Calculated properties

lithium cobalt arsenate (#62), element: Co; r²SCAN+U+V (U and V by linear response); r2SCAN+U+V max. site moment 2.65 μB